Simulation summary

Q: What does PBE0-D3(BJ)/SMD//B3LYP-D4 with no outer waters give for the aqueous conversion of [Ta(C2H3O2)(OH)4(H2O)] (octahedral, singlet, ligand bound by 1 carboxyl O) to [TaO(C2H3O2)(OH)2(H2O)] (octahedral, singlet, ligand bound by 2 carboxyl O) (balanced by liquid water; ligand, in any protonation state: acetate) (remark: not checked against measurements)?
A: The standard Gibbs energy change at 25 °C is 18.3 kJ/mol.

Q: What does ωB97M-V/SMD//B3LYP-D4 with no outer waters give for the aqueous conversion of [Ce(C2HO4)(H2O)7]²⁺ (capped square antiprismatic, doublet, ligand bound by 2 carboxyl O, protonated at carboxyl O) to [Ce(C2HO4)(H2O)8]²⁺ (tricapped trigonal prismatic, doublet, ligand bound by 1 carboxyl O, protonated at carboxyl O) (balanced by liquid water; ligand, in any protonation state: oxalate) (remark: not checked against measurements)?
A: The standard Gibbs energy change at 25 °C is 11.7 kJ/mol.

Q: What does ωB97M-V/SMD//B3LYP-D4 with no outer waters give for the aqueous conversion of [Ti(HPO4)(OH)3(H2O)2]⁻ (distorted octahedral, singlet, ligand bound by 1 phosphoryl O, protonated at phosphoryl O) to [Ti(HPO4)(OH)3]⁻ (trigonal bipyramidal, singlet, ligand bound by 2 phosphoryl O, protonated at phosphoryl O) (balanced by liquid water; ligand, in any protonation state: phosphate) (remark: not checked against measurements)?
A: The standard Gibbs energy change at 25 °C is -11.8 kJ/mol.

Task: estimate the ωB97M-V/SMD//B3LYP-D4 with 12 explicit outer waters and a learned potential's vibrations result for the aqueous conversion of [Hf(C4H4O6)(H2O)6]²⁺ (square antiprismatic, singlet, ligand bound by 1 alcohol O and 1 carboxyl O, protonated at alcohol O and carboxyl O) to [Hf(C4H5O6)(OH)(H2O)6]²⁺ (dodecahedral, singlet, ligand bound by 1 carboxyl O, protonated at alcohol O ×2 and carboxyl O) (balanced by liquid water; ligand, in any protonation state: L-tartrate) (remark: not checked against measurements; unsure by about 10 kJ/mol).
Answer: standard Gibbs energy change at 25 °C 39.0 kJ/mol

Task: estimate the PBE0-D3(BJ)/SMD//B3LYP-D4 with no outer waters result for the aqueous conversion of [TaO(C3H2O4)(OH)2(H2O)]⁻ (distorted octahedral, singlet, ligand bound by 2 carboxyl O) to [TaO(C3H2O4)(OH)2]⁻ (square pyramidal, singlet, ligand bound by 2 carboxyl O) (balanced by liquid water; ligand, in any protonation state: malonate) (remark: not checked against measurements).
Answer: standard Gibbs energy change at 25 °C 6.6 kJ/mol

Task: estimate the PBE0-D3(BJ)/SMD//B3LYP-D4 with no outer waters result for the aqueous conversion of [CoF4(OH)(H2O)]²⁻ (octahedral, singlet) to [CoF4(OH)]²⁻ (trigonal bipyramidal, quintet) (balanced by liquid water) (remark: not checked against measurements).
Answer: standard Gibbs energy change at 25 °C -69.9 kJ/mol

Task: estimate the PBE0-D3(BJ)/SMD//B3LYP-D4 with no outer waters result for the aqueous conversion of [Zr(NH3)(OH)2(H2O)5]²⁺ (dodecahedral, singlet) to [Zr(NH3)(OH)2(H2O)4]²⁺ (pentagonal bipyramidal, singlet) (balanced by liquid water) (remark: not checked against measurements).
Answer: standard Gibbs energy change at 25 °C -12.9 kJ/mol

Q: What does r2SCAN-D4/SMD//B3LYP-D4 with no outer waters give for the aqueous conversion of [MoO2(C3H3O4)2(H2O)] (distorted octahedral, singlet, ligand bound by 3 carboxyl O, protonated at carboxyl O ×2) to [MoO2(C3H3O4)2] (octahedral, singlet, ligand bound by 4 carboxyl O, protonated at carboxyl O ×2) (balanced by liquid water; ligand, in any protonation state: malonate) (remark: not checked against measurements)?
A: The standard Gibbs energy change at 25 °C is -5.6 kJ/mol.

Q: What does r2SCAN-D4/SMD//B3LYP-D4 with no outer waters give for the aqueous conversion of [MoO2(C3H3O4)(OH)(H2O)] (distorted octahedral, singlet, ligand bound by 2 carboxyl O, protonated at carboxyl O) to [MoO2(C3H3O4)(OH)(H2O)] (octahedral, singlet, ligand bound by 2 carboxyl O, protonated at carboxyl O) (ligand, in any protonation state: malonate) (remark: not checked against measurements)?
A: The standard Gibbs energy change at 25 °C is -1.5 kJ/mol.

Q: What does PBE0-D3(BJ)/SMD//B3LYP-D4 with no outer waters give for the aqueous conversion of [Ga(C4H2O4)(H2O)4]⁺ (octahedral, singlet, ligand bound by 2 carboxyl O) to [Ga(C4H2O4)(H2O)5]⁺ (octahedral, singlet, ligand bound by 1 carboxyl O) (balanced by liquid water; ligand, in any protonation state: maleate) (remark: not checked against measurements)?
A: The standard Gibbs energy change at 25 °C is 2.1 kJ/mol.

Q: What does LC-ωPBE-D3(BJ)/SMD//B3LYP-D4 with no outer waters give for the aqueous conversion of [MoO(OH)3(H2O)] (distorted trigonal bipyramidal, doublet) to [MoO(OH)3(H2O)2] (octahedral, doublet) (balanced by liquid water) (remark: not checked against measurements)?
A: The standard Gibbs energy change at 25 °C is 15.5 kJ/mol.

Task: estimate the r2SCAN-D4/SMD//B3LYP-D4 with no outer waters result for the aqueous conversion of [Zn(C3H6NO3)(H2O)4]⁺ (octahedral, singlet, ligand bound by 1 amine N and 1 carboxyl O, protonated at alcohol O) to [Zn(C3H6NO3)(H2O)3]⁺ (square pyramidal, singlet, ligand bound by 1 amine N and 1 carboxyl O, protonated at alcohol O) (balanced by liquid water; ligand, in any protonation state: L-serinate) (remark: not checked against measurements).
Answer: standard Gibbs energy change at 25 °C 6.0 kJ/mol

Q: What does PBE0-D3(BJ)/SMD//B3LYP-D4 with no outer waters give for the aqueous conversion of [Co(C2H6O7P2)(H2O)4]⁺ (octahedral, singlet, ligand bound by 2 phosphoryl O, protonated at alcohol O and phosphoryl O ×2) to [Co(C2H6O7P2)(H2O)5]⁺ (octahedral, singlet, ligand bound by 1 phosphoryl O, protonated at alcohol O and phosphoryl O ×2) (balanced by liquid water; ligand, in any protonation state: 1-hydroxyethane-1,1-diphosphonate) (remark: not checked against measurements)?
A: The standard Gibbs energy change at 25 °C is 28.3 kJ/mol.

Q: What does r2SCAN-D4/SMD//B3LYP-D4 with no outer waters give for the aqueous conversion of [SiF3(OH)(H2O)] (trigonal bipyramidal, singlet) to [SiF3(OH)] (tetrahedral, singlet) (balanced by liquid water) (remark: not checked against measurements)?
A: The standard Gibbs energy change at 25 °C is -9.6 kJ/mol.

Q: What does ωB97M-V/SMD//B3LYP-D4 with no outer waters give for the aqueous conversion of [SrCl(H2O)7]⁺ (square antiprismatic, singlet) to [SrCl(H2O)6]⁺ (pentagonal bipyramidal, singlet) (equation balanced using liquid H2O) (remark: not checked against measurements)?
A: The standard Gibbs energy change at 25 °C is -0.4 kJ/mol.

Task: estimate the ωB97M-V/SMD//B3LYP-D4 with no outer waters result for the aqueous conversion of [Zn(CH2N5)(H2O)5]⁺ (octahedral, singlet, ligand bound by 1 ring N) to [Zn(CH2N5)(H2O)4]⁺ (trigonal bipyramidal, singlet, ligand bound by 1 ring N) (balanced by liquid water; ligand, in any protonation state: 5-aminotetrazolate) (remark: not checked against measurements).
Answer: standard Gibbs energy change at 25 °C 6.8 kJ/mol

Task: estimate the ωB97M-V/SMD//B3LYP-D4 with no outer waters result for the aqueous conversion of [Mn(OH)3(H2O)3] (octahedral, quintet) to [Mn(OH)3(H2O)] (square planar, quintet) (balanced by liquid water) (remark: not checked against measurements).
Answer: standard Gibbs energy change at 25 °C 17.5 kJ/mol

Q: What does PBE0-D3(BJ)/SMD//B3LYP-D4 with no outer waters give for the aqueous conversion of [CdCl(H2O)5]⁺ (octahedral, singlet) to [CdCl(H2O)6]⁺ (pentagonal bipyramidal, singlet) (equation balanced using liquid H2O) (remark: not checked against measurements)?
A: The standard Gibbs energy change at 25 °C is 18.5 kJ/mol.

Task: estimate the PBE0-D3(BJ)/SMD//B3LYP-D4 with no outer waters result for the aqueous conversion of [In(C6H4O2)2(H2O)2]⁻ (octahedral, singlet, ligand bound by 4 phenolic O) to [In(C6H4O2)2(H2O)]⁻ (square pyramidal, singlet, ligand bound by 4 phenolic O) (balanced by liquid water; ligand, in any protonation state: catecholate) (remark: not checked against measurements).
Answer: standard Gibbs energy change at 25 °C 4.0 kJ/mol

Task: estimate the LC-ωPBE-D3(BJ)/SMD//B3LYP-D4 with no outer waters result for the aqueous conversion of [CrCl(OH)3(H2O)2]⁻ (octahedral, quartet) to [CrCl(OH)3(H2O)]⁻ (square pyramidal, quartet) (equation balanced using liquid H2O) (remark: not checked against measurements).
Answer: standard Gibbs energy change at 25 °C 13.6 kJ/mol

Q: What does ωB97M-V/SMD//B3LYP-D4 with 12 explicit outer waters and a learned potential's vibrations give for the aqueous conversion of [MoO2(C2H3O2)(OH)(H2O)2] (octahedral, singlet, ligand bound by 1 carboxyl O) to [MoO2(C2H3O2)(OH)(H2O)] (octahedral, singlet, ligand bound by 2 carboxyl O) (balanced by liquid water; ligand, in any protonation state: acetate) (remark: not checked against measurements; unsure by about 10 kJ/mol)?
A: The standard Gibbs energy change at 25 °C is 7.0 kJ/mol.

Task: estimate the ωB97M-V/SMD//B3LYP-D4 with 12 explicit outer waters and a learned potential's vibrations result for the aqueous conversion of [TiO(NO3)(OH)(H2O)3] (octahedral, singlet, ligand bound by 1 O) to [Ti(NO3)(OH)3(H2O)2] (octahedral, singlet, ligand bound by 1 O) (balanced by liquid water; ligand, in any protonation state: nitrate) (remark: not checked against measurements; unsure by about 10 kJ/mol).
Answer: standard Gibbs energy change at 25 °C 4.0 kJ/mol

Q: What does PBE0-D3(BJ)/SMD//B3LYP-D4 with no outer waters give for the aqueous conversion of [Ti(C6H5O2)(OH)(H2O)4]²⁺ (octahedral, singlet, ligand bound by 1 phenolic O, protonated at phenolic O) to [TiO(C6H6O2)(H2O)4]²⁺ (octahedral, singlet, ligand bound by 1 phenolic OH, protonated at coordinated phenolic O and phenolic O) (balanced by liquid water; ligand, in any protonation state: catecholate) (remark: not checked against measurements)?
A: The standard Gibbs energy change at 25 °C is 21.1 kJ/mol.

Q: What does ωB97M-V/SMD//B3LYP-D4 with no outer waters give for the aqueous conversion of [VF4(H2O)2]⁻ (octahedral, triplet) to [VF4(H2O)]⁻ (trigonal bipyramidal, triplet) (equation balanced using liquid H2O) (remark: not checked against measurements)?
A: The standard Gibbs energy change at 25 °C is 11.2 kJ/mol.

Q: What does PBE0-D3(BJ)/SMD//B3LYP-D4 with no outer waters give for the aqueous conversion of [Fe(C3H2O4)2(H2O)2]⁻ (octahedral, sextet, ligand bound by 4 carboxyl O) to [Fe(C3H2O4)2(H2O)3]⁻ (octahedral, sextet, ligand bound by 3 carboxyl O) (balanced by liquid water; ligand, in any protonation state: malonate) (remark: not checked against measurements)?
A: The standard Gibbs energy change at 25 °C is 35.5 kJ/mol.

Q: What does r2SCAN-D4/SMD//B3LYP-D4 with no outer waters give for the aqueous conversion of [Ca(C2H6O7P2)(H2O)5] (capped trigonal prismatic, singlet, ligand bound by 2 phosphoryl O, protonated at alcohol O and phosphoryl O ×2) to [Ca(C2H6O7P2)(H2O)6] (dodecahedral, singlet, ligand bound by 2 phosphoryl O, protonated at alcohol O and phosphoryl O ×2) (balanced by liquid water; ligand, in any protonation state: 1-hydroxyethane-1,1-diphosphonate) (remark: not checked against measurements)?
A: The standard Gibbs energy change at 25 °C is 3.7 kJ/mol.

Q: What does ωB97M-V/SMD//B3LYP-D4 with no outer waters give for the aqueous conversion of [CoF3(OH)(H2O)2]⁻ (octahedral, singlet) to [CoF3(OH)]⁻ (tetrahedral, quintet) (equation balanced using liquid H2O) (remark: not checked against measurements; a species may have a lower form)?
A: The standard Gibbs energy change at 25 °C is -20.6 kJ/mol.

Task: estimate the ωB97M-V/SMD//B3LYP-D4 with no outer waters result for the aqueous conversion of [WO(O2)2(OH)(H2O)]⁻ (distorted pentagonal bipyramidal, singlet, ligand bound by 4 O) to [WO(O2)2(OH)]⁻ (pentagonal pyramidal, singlet, ligand bound by 4 O) (balanced by liquid water; ligand, in any protonation state: peroxide) (remark: not checked against measurements).
Answer: standard Gibbs energy change at 25 °C 1.4 kJ/mol

Q: What does ωB97M-V/SMD//B3LYP-D4 with no outer waters give for the aqueous conversion of [In(HO2)(OH)(H2O)4]⁺ (octahedral, singlet, ligand bound by 1 O, protonated at O) to [In(HO2)(OH)(H2O)3]⁺ (trigonal bipyramidal, singlet, ligand bound by 1 O, protonated at O) (balanced by liquid water; ligand, in any protonation state: peroxide) (remark: not checked against measurements)?
A: The standard Gibbs energy change at 25 °C is 16.2 kJ/mol.

Task: estimate the LC-ωPBE-D3(BJ)/SMD//B3LYP-D4 with no outer waters result for the aqueous conversion of [Cu(C2O4)(OH)]²⁻ (linear, singlet, ligand bound by 1 carboxyl O) to [Cu(C2O4)(OH)]²⁻ (T-shaped, singlet, ligand bound by 2 carboxyl O) (ligand, in any protonation state: oxalate) (remark: not checked against measurements).
Answer: standard Gibbs energy change at 25 °C 1.8 kJ/mol

Task: estimate the PBE0-D3(BJ)/SMD//B3LYP-D4 with no outer waters result for the aqueous conversion of [In(C2H3O2)2(H2O)4]⁺ (octahedral, singlet, ligand bound by 2 carboxyl O) to [In(C2H3O2)2(H2O)3]⁺ (pentagonal bipyramidal, singlet, ligand bound by 4 carboxyl O) (balanced by liquid water; ligand, in any protonation state: acetate) (remark: not checked against measurements).
Answer: standard Gibbs energy change at 25 °C -5.8 kJ/mol

Q: What does LC-ωPBE-D3(BJ)/SMD//B3LYP-D4 with no outer waters give for the aqueous conversion of [PbF(H2O)3]⁺ (distorted seesaw, singlet) to [PbF(H2O)5]⁺ (pentagonal pyramidal, singlet) (equation balanced using liquid H2O) (remark: not checked against measurements)?
A: The standard Gibbs energy change at 25 °C is 23.4 kJ/mol.